| formula | method | result |
|---|---|---|
| cubic BeS(111)A covered by cubic Fe(111), coincidence cell 3 | r2SCAN+rVV10 | shortest distance across 2.21 Å; interface dipole 0.197 eV |
| hexagonal AlN(10-10) covered by orthorhombic Ru4Si3(001) | r2SCAN+rVV10 | shortest distance across 1.82 Å; interface dipole 0.751 eV |
| hexagonal ZnO(0001)B covered by cubic RhSi(111), coincidence cell 2 | r2SCAN+rVV10 | shortest distance across 1.70 Å; interface dipole -0.221 eV |
| cubic KMgF3(100) covered by fcc Pd(100) | r2SCAN+rVV10 | shortest distance across 2.52 Å; interface dipole 0.979 eV |
| cubic RbHgF3(100) covered by cubic TiC(100) | r2SCAN+rVV10 | shortest distance across 2.17 Å; interface dipole 0.465 eV |
| cubic BeS(100) covered by fcc Al(111), coincidence cell 2 | r2SCAN+rVV10 | shortest distance across 2.46 Å; interface dipole -0.425 eV |
| TiO2(110) (P42/mnm) covered by tetragonal Ti5Si4(100) | r2SCAN+rVV10 | shortest distance across 1.98 Å; interface dipole -1.22 eV |
| I4/mmm In(101) on Fd-3m C(111) | r2SCAN+rVV10 | shortest distance across 2.29 Å |
| Pnma TiSi(210) on Fm-3m SrS(100) | r2SCAN+rVV10 | shortest distance across 2.63 Å; interface dipole 1.71 eV |
| rhombohedral InSe(0001) covered by orthorhombic Ru4Si3(001) | r2SCAN+rVV10 | shortest distance across 2.60 Å; interface dipole 0.104 eV |
| TiO2(100) (P42/mnm) covered by B2 VTc(100) | r2SCAN+rVV10 | shortest distance across 1.81 Å; interface dipole -1.46 eV |
| P4/mmm NbIr(101) on P4/nmm LaOCl(001) | r2SCAN+rVV10 | shortest distance across 2.59 Å; interface dipole 0.637 eV |